First-principles data

## amorphous InGaZnO4 of low density (4.75 g/cm³), O atom (neighbours Ga at 1.85 Å (which has 4 O), In at 2.13 Å (5 O), In at 2.14 Å (5 O)), defect-free, quenched sample 1
LAK ΔSCF on r2SCAN geometries results
remark: not checked against measurements; a learned potential made the glass
O 1s XPS binding energy shift vs. the mean over O atoms in the defect-free film: -0.02 eV